First-principles data

Crystal	Case	Theory	Remark	Hafnium-177 hyperfine interaction tensor eigenvalue closest to zero [MHz]	¹⁷⁷Hf HFC principal value A_ii (second largest in magnitude) [MHz]	¹⁷⁷Hf A-tensor eigenvalue of largest magnitude [MHz]
m-HfO2	(H(i)–N(O)) defect complex, charge -1, spin 1/2, on the O site with 3 Hf at a mean 2.08 Å, about C1 symmetry, nucleus: Hf with 7 O at 2.05 to 2.26 Å, 5.71 Å from the atom with the most spin	HSE06	hardly checked against measurements for such a metal; this charge is never the stable one; the orbital term is left out, and may be large; the isotropic part lacks core polarization	16.2	17.2	17.7